DFT results

optB86b-vdW gives ZnPd₂Ti in P4/mmm, #123 a volume per atom of 14.9 A^3/atom.
HSE06 predicts that Ta2W2Ir in I4/mmm has a volume per atom of 16.3 A^3/atom.
r²SCAN+D3(BJ) predicts that Pd₅ScAs in P4/mmm, #123 has a volume per atom of 15.7 A^3/atom.
PBEsol gives SnFeRuZr in F4̄3m, #216 (+2.4% uniaxial strain along [110]) a min. optical phonon freq. at Γ (imag. as negative) of 180.9 cm^-1.